{"compound": "Bi2NiO6", "space_group": "P-31m", "method": "r2SCAN+U", "G [GPa]": 52, "modulus of elasticity in tension [GPa]": 138}
{"compound": "Ti2NbBi (112)", "space_group": "P4_2/mmc", "method": "LDA", "surface energy [J/m2]": 1.60}